First-principles data

We ran r2SCAN+U on Ti3O4 (C2/m) and found that its calculated Kane energy E_P of the lowest direct interband transition is 0.01 eV, its calculated offset of the absorption edge above E_g is 0.48 eV, its birefringence at 589 nm is 0.286 and its refractive index at a wavelength of 589 nm is 2.39.
We ran DFT-r2SCAN on rhombohedral Zr3B4N (R-3m, #166) and found that its G-modulus is 211 GPa and its Young modulus is 492 GPa.
When tetragonal Re2Zr13 (I4/m, #87) is calculated with r2SCAN, for the best-conducting or the mean polarisation (remark: above a zero of ε1 at 2.07 eV that is too damped to count), the lowest plasmon energy ħω_p (highest-conductivity or averaged polarization) is 16.94 eV.
Experimentally, ZnS (zincblende, F-43m) has a thermal conductivity of 26.4 W/(m K) (273 K, natural mineral). We ran DFT-HSE06 on ZnS (P42/mnm) (temperature: 300) and found that its c-axis κ_l at T = 300 K obtained by solving the BTE at the HSE06 level is 21.45 W/(m·K).
When InAl4P5 (I-4) is calculated with r2SCAN+rVV10, the mass per unit volume is 2.94 g/cm^3, the energy above the lowest-energy combination of other phases is 1 meV atom⁻¹ and the cohesive energy is 4.19 eV/atom.
We ran DFT-r2SCAN on rhombohedral SnAl4Ga2LiAs7 (R3m, #160) and found that its mass per unit volume is 4.24 g/cm^3, its energy above the lowest-energy combination of other phases is 8 meV atom⁻¹ and its cohesive energy is 3.53 eV/atom.
When orthorhombic ZnNi2Nb (Pmmn, #59) is calculated with DFT-r2SCAN, the formation energy from the elements is -0.23 eV/atom.
We ran DFT-PBEsol on the (1 1 0) face of cubic NbRu2Ge (Fm-3m, #225) and found that its surface formation energy is 1.49 J m-2.
When monoclinic SbAs3O6 (P2_1, #4) (temperature: 300) is calculated with HSE06+D3, the c-axis κ_l at T = 300 K obtained by solving the BTE at the HSE06 level is 3.15 W/(m·K).
We ran DFT-r2SCAN on Ba3Sr2In2Se6 (R-3m) and found that its magnetization M is 0.00 μB per atom.
When tetragonal SnInAu2Li4 (P-4m2, #115) is calculated with DFT-r2SCAN, the formation energy from the elements is -0.54 eV/atom.
We ran r2SCAN+rVV10 on CsLiBe2I4Br2 (P1) and found that its magnetization M is 0.00 μB per atom.
We ran r2SCAN+rVV10 on rhombohedral Al3Sb4 (R3m, #160) and found that its formation energy from the elements is -0.17 eV/atom.
When monoclinic FeF4 (iron(IV) fluoride) (C2/c, #15) is calculated with r2SCAN+U, the volume per atom is 12.4 Å^3/atom.
We ran DFT-r2SCAN on the (10-11) face of hexagonal Be2W (P6_3/mmc, #194) and found that its surface formation energy is 3.53 J m-2.
When Ta2B2C (R-3m) is calculated with anisotropic Eliashberg theory in r2SCAN, the anisotropic Migdal–Eliashberg critical temperature T_c calculated with r²SCAN is 6.4 K.
We ran r2SCAN+rVV10, quasi-harmonic to first order on hexagonal Sb2Te (P-3m1, #164) and found that its mean α_L (r²SCAN, 300–1000 K) is 14.7 ×10⁻⁶ K⁻¹, its r2SCAN thermal pressure coefficient at 300 K is 1.36 MPa/K, its r2SCAN Grüneisen parameter γ at 300 K is 1.06 and its α_L (directional avg., 300 K, r2SCAN+vdW) is 14.7 ×10⁻⁶ K⁻¹.
We ran DFT-r2SCAN on tetragonal V3Hg2Ba2TlO12 (I4_1/acd, #142) and found that its volume per atom is 15.7 Å^3/atom.
When Ag3Sn (Pm-3m) is calculated with G0W0@r2SCAN, the G0W0 electron lifetime at 2 eV is 14.9 fs, the single-shot GW inelastic MFP of excited electrons at 2 eV is 19.2 nm, the single-shot GW inelastic MFP of excited electrons at 5 eV is 4.1 nm, the τ_h at 2 eV (G₀W₀) is 11.5 fs and the hole λ_inel (2 eV, G₀W₀) is 8.0 nm.
We ran r2SCAN+U on trigonal Mo2Si2O7 (P-31m, #162) and found that its mass per unit volume is 4.08 g/cm^3 and its energy above the lowest-energy combination of other phases is 14 meV atom⁻¹.
We ran DFT-HSE06 on K2Be2Si3O9 (P21/c) and found that its calculated energy gap is 6.67 eV.
When the (1 1 2) face of tetragonal Sc6NiN4 (I4/mmm, #139) (no spin) is calculated with DFT-r2SCAN, the WF is 2.73 eV.
When monoclinic ZnI2Cl (C2, #5) is calculated with r2SCANh (remark: without LO-TO splitting), the highest optical phonon frequency at Γ is 277 cm⁻¹.
We ran r2SCAN+rVV10 on monoclinic VFe2Se3 (P2_1/m, #11) and found that its maximum local magnetic moment is 3.05 μB and its magnetization is 0.00 T.